Computed values

r2SCAN run on MoP [P-6m2], free-standing 1.12 nm thick (10-10) film, 8 atomic layers, unlike faces with the top one P-terminated, with 9.7 Cl atoms/nm² adsorbed in an ordered layer on the top face finished: adsorption height of Cl relative to the highest film atom = 2.04 Å, shortest Cl–P adsorbate–substrate distance = 2.04 Å
r2SCAN run on W [Im-3m], free-standing 0.67 nm thick (110) film, 3 atomic layers, with 7 Cl atoms/nm² adsorbed in an ordered layer on the top face finished: adsorption height of Cl relative to the highest film atom = 1.88 Å, shortest Cl–W adsorbate–substrate distance = 2.45 Å
r2SCAN run on CoSi2 [Fm-3m], unsupported 0.61-nm-thick nanosheet with (111) faces, made, 6 atomic layers, Si termination top and bottom, bulk-truncated d12(Si–Co) = 0.77 Å, ordered Cl adatoms (8.2 nm⁻²) on the top face only finished: adsorption height of Cl relative to the highest film atom = 1.78 Å, shortest Cl–Si adsorbate–substrate distance = 2.14 Å, shortest Cl–Co adsorbate–substrate distance = 2.44 Å
r2SCAN run on Al3Sc [Pm-3m], free-standing 0.71 nm thick (111) film, 3 atomic layers, with 3.5 Cl atoms/nm² adsorbed in an ordered layer on the top face finished: adsorption height of Cl relative to the highest film atom = 1.91 Å, shortest Cl–Al adsorbate–substrate distance = 2.35 Å, shortest Cl–Sc adsorbate–substrate distance = 2.55 Å